Computed values

DFT (PBEsol) predicts that Pt2SSe (P-6m2) has a lowest optical phonon at the zone centre (negative if imaginary) of 39.53 cm⁻¹.

DFT (LDA) predicts that KCo2Ga9 (P6/mmm) has a volume of 16.5 Å³ per atom.

optB86b-vdW gives TiNbN2 (P4/mmm) a density of states within about 0.2 eV of the Fermi level of 0.472 states/eV per atom and a mean Fermi velocity of 7.719 10⁵ m/s.

DFT (PBE) predicts that Ni3Cd4 (C2/m) has a lattice constant a of 11.78 Å, a lattice constant b of 4.236 Å, a lattice constant c of 5.437 Å, a density of 8.344 g/cm³, a mean distance to the nearest neighbour of 2.547 Å and a β of the conventional cell of 113.3 °.

AM05 predicts that NaCd3 (Pm-3m) has a volume of 21.9 Å³ per atom.

DFT (PBE) gives In2Al2AsPSb2 (Pmm2) (-3% uniaxial strain along [100]) a volume of 28.5 Å³ per atom.

HSE06@PBE gives Y2GeSiO7 (Cm) ([001] axis strained uniaxially by -0.5%) a calculated smallest direct gap of 6.164 eV.

WC gives TiTaC (R3m) a density of states within about 0.2 eV of the Fermi level of 0.673 states/eV per atom and a mean Fermi velocity of 3.593 10⁵ m/s.

rev-vdW-DF2 predicts that PbSiC2 (Pmm2) (at 1.5 GPa) has a density of states within about 0.2 eV of the Fermi level of 0.310 states/eV per atom and a mean Fermi velocity of 8.039 10⁵ m/s.

DFT (r2SCAN) predicts that PbSnAs2 (R3m) has a hole mass (harmonic mean over directions) of 0.389 m_e.

DFT (PBEsol) gives Ba3ZrTi2O9 (P4/mmm) a formation energy of -3.30 eV per atom.

DFT (PBEsol) predicts that BaSr2Ti3O9 (Cmmm) (ε_biax = +2% in the (001) plane) has a lattice constant a of 5.669 Å, a lattice constant b of 16.98 Å, a lattice constant c of 3.880 Å, a density of 5.335 g/cm³, a mean distance to the nearest neighbour of 2.132 Å and a shortest distance from Ba to its first shell of neighbours of 2.817 Å.